First-principles data

Within r2SCAN, a neutral Ag vacancy defect (12-fold site) in Ca6Ag16N (calcium silver nitride) (Im-3m) (relative to the pure elements, supercell of 46 atoms) is found to have a defect formation energy of 0.89 eV.
Within MACE-MPA-0 (machine-learned potential), neutral interstitial O in CaLa2SbN (P4/mmm) (relative to the pure elements, supercell of 30 atoms) is found to have a defect formation energy of -4.08 eV.
Within PET-OMAD-S (machine-learned potential), a neutral Zr vacancy defect in Zr-Pt-Pd compound Zr2PtPd5 (Pbam) (relative to the pure elements, supercell of 32 atoms) is found to have a defect formation energy of 3.75 eV.
A neutral H interstitial in ScPdZn4 (F-43m) (24-atom cell, from the pure elements) was studied in PBEsol, where its defect formation energy equals 0.61 eV.
Neutral Al on the Ga site (next to 2 As and 2 P) in Ga4Al2P3As3 (Pm) (relative to the pure elements, supercell of 24 atoms) was studied in PET-OMAD-S (machine-learned potential), where its defect formation energy equals -0.28 eV.
Within HSE06, neutral interstitial Sc in MgSc2MoO6 (magnesium scandium molybdenum oxide) (R3) (relative to the pure elements, supercell of 40 atoms) (remark: doubtful: it includes the strain energy of another functional's geometry) is found to have a defect formation energy of -1.35 eV.
A neutral B vacancy defect (8-fold site) in ScMoB2 (scandium molybdenum boride) (Amm2) (relative to the pure elements, supercell of 28 atoms) was studied in r²SCAN+SOC, where its defect formation energy equals 2.66 eV.
Within r2SCAN, neutral Hg on the Zn site (next to 2 Se and 2 Te) in Hg3Zn2Se2Te3 (Cm) (relative to the pure elements, supercell of 30 atoms) is found to have a defect formation energy of 0.84 eV.
Within PBEsol, a neutral Fe vacancy defect (next to 4 Fe and 4 Ti) in Ti-Fe-Ir compound TiFe2Ir (F-43m) (relative to the pure elements, supercell of 32 atoms) is found to have a defect formation energy of 1.50 eV.
A neutral Se vacancy defect (site 2 of 2) in PbCd3S3Se (Cm) (relative to the pure elements, supercell of 32 atoms) was studied in HSE06 (remark: doubtful: it includes the strain energy of another functional's geometry), where its defect formation energy equals 2.13 eV.
A neutral Ru vacancy defect (site 1 of 2) in Ru-Pt-Ag-Al compound Ru2Pt5AgAl7 (Cm) (relative to the pure elements, supercell of 45 atoms) was studied in MS1 (remark: doubtful: it includes the strain energy of another functional's geometry), where its defect formation energy equals 0.93 eV.
Within rev-vdW-DF2, neutral Mg on the Al site in Mg-Y-Pt-Al compound Mg3Y3Pt2Al (P31m) (relative to the pure elements, supercell of 54 atoms) (remark: doubtful: it includes the strain energy of another functional's geometry) is found to have a defect formation energy of 0.79 eV.
Within PBEsol, a neutral Te vacancy (next to 1 Mn and 2 Ti) in a sheet of Ti2MnTe6 (27-atom cell, from the pure elements) is found to have a defect formation energy of 1.78 eV.
A neutral H vacancy defect in potassium hydride (Fm-3m) (supercell of 32 atoms, under hydrogen-rich conditions) was studied in MACE-MPA-0 (machine-learned potential), where its defect formation energy equals 0.78 eV.
Within PET-OMat-S+D3(BJ) (machine-learned potential), a neutral Li vacancy (site 3 of 3) in Li3LuBr6 (C2) (30-atom cell, from the pure elements) is found to have a defect formation energy of 3.09 eV.
A neutral Nb vacancy defect in HfNbTe4 (hafnium niobium telluride) (P-3m1) (relative to the pure elements, supercell of 24 atoms) was studied in r²SCAN+D3(BJ), where its defect formation energy equals 2.49 eV.
Neutral Sn on the Ag site (10-fold site) in Ag-In-Sn compound Ag12In6Sn (R-3) (relative to the pure elements, supercell of 38 atoms) was studied in SOGGA (remark: doubtful: it includes the strain energy of another functional's geometry), where its defect formation energy equals -0.21 eV.
Within optPBE-vdW, a neutral Te vacancy defect (next to 1 Hf and 2 Ta) in HfTaSe2Te2 (P-1) (relative to the pure elements, supercell of 24 atoms) (remark: doubtful: it includes the strain energy of another functional's geometry) is found to have a defect formation energy of 2.19 eV.
Within LDA, a neutral Mg vacancy (site 1 of 2) in Mg3Pb4S7 (R-3m) (42-atom cell, from the pure elements) (remark: doubtful: it includes the strain energy of another functional's geometry) is found to have a defect formation energy of 3.89 eV.
Within AM05, a neutral Ta vacancy defect in Hf3TaN4 (hafnium tantalum nitride) (Pmm2) (relative to the pure elements, supercell of 32 atoms) (remark: doubtful: it includes the strain energy of another functional's geometry) is found to have a defect formation energy of 2.68 eV.
Within PET-OMAD-S (machine-learned potential), a neutral Ga vacancy defect in Pt-Pd-Ag-Ga compound PtPdAgGa (P4mm) (relative to the pure elements, supercell of 32 atoms) is found to have a defect formation energy of 1.81 eV.
A neutral Cu-on-Ni antisite in Pt2NiCu5 (Pbam) (32-atom cell, from the pure elements) was studied in PBEsol, where its defect formation energy equals -0.22 eV.
Within AM05, neutral interstitial Li in CsLaPbF6 (cesium lanthanum lead fluoride) (P3) (relative to the pure elements, supercell of 27 atoms) (remark: doubtful: it includes the strain energy of another functional's geometry) is found to have a defect formation energy of 0.10 eV.
Neutral Ga on the Au site (site 1 of 3) in Sr-Au-Ga-Al compound Sr2Au4Ga3Al (P-4m2) (relative to the pure elements, supercell of 30 atoms) was studied in rev-vdW-DF2 (remark: doubtful: it includes the strain energy of another functional's geometry), where its defect formation energy equals 0.24 eV.
A neutral Rh vacancy defect (4-fold site) in Y2Rh3GaGe4 (yttrium rhodium gallium germanide) (P-4m2) (relative to the pure elements, supercell of 30 atoms) was studied in r2SCAN, where its defect formation energy equals 1.35 eV.
Neutral interstitial Ni in NaNiO6I (P312) (relative to the pure elements, supercell of 27 atoms) was studied in r²SCAN+rVV10 (remark: doubtful: it includes the strain energy of another functional's geometry), where its defect formation energy equals -1.58 eV.
A neutral Ga vacancy defect (site 5 of 8) in Ga8As3Sb5 (Pm) (relative to the pure elements, supercell of 32 atoms) was studied in PBEsol, where its defect formation energy equals 1.72 eV.
Within PBEsol, neutral In on the Ga site (site 1 of 3) in In3Ga3Al2As8 (indium gallium aluminum arsenide) (R3m) (relative to the pure elements, supercell of 64 atoms) is found to have a defect formation energy of 0.23 eV.
Within AM05, a neutral Mg vacancy defect (next to 4 Pd) in Mg-Pd-Sn compound Mg4Pd2Sn5 (P2/m) (relative to the pure elements, supercell of 33 atoms) (remark: doubtful: it includes the strain energy of another functional's geometry) is found to have a defect formation energy of 1.65 eV.
Within r2SCAN, a neutral O vacancy defect (site 2 of 3) in ditantalum pentoxide (Cmmm) (supercell of 28 atoms, under tantalum-rich conditions) is found to have a defect formation energy of 1.91 eV.
A neutral Mg vacancy in Ba2MgAg2 (P4/mbm) (30-atom cell, from the pure elements) was studied in r2SCAN, where its defect formation energy equals 0.44 eV.
Within PBEsol, a neutral Se vacancy (site 2 of 3) in a sheet of ZrSnSe4 (36-atom cell, from the pure elements) is found to have a defect formation energy of 2.05 eV.